DFT results

hybrid DFT (HSE06) gives rhombohedral ordered In<sub>0.5</sub>Ga<sub>0.25</sub>Al<sub>0.25</sub>As (#160) a theoretical bandgap of 0.79 eV.
hybrid DFT (HSE06) predicts that tetragonal NbNa<sub>3</sub>O<sub>4</sub> (#91) has a theoretical bandgap of 5.48 eV.
hybrid DFT (HSE06) gives triclinic Al<sub>6</sub>GeTcSi<sub>16</sub>O<sub>48</sub> (#1) a theoretical bandgap of 3.49 eV.
hybrid DFT (HSE06) predicts that LiZn6RuMo16O56 (P1) has a theoretical bandgap of 2.20 eV.
DFT (r2SCAN) predicts that tetragonal Al<sub>6</sub>Ca<sub>2</sub>O<sub>11</sub> (#136) has a theoretical bandgap of 5.21 eV.
HSE06 with spin-orbit coupling gives orthorhombic MgTl<sub>2</sub>Te<sub>2</sub> (#72) a theoretical bandgap of 1.46 eV.
hybrid DFT (HSE06) gives HgBe3Te4 (P-4m2) a theoretical bandgap of 1.60 eV.
G0W0 with spin-orbit coupling predicts that AuInO2F2 (P2/m) has a theoretical bandgap of 3.35 eV.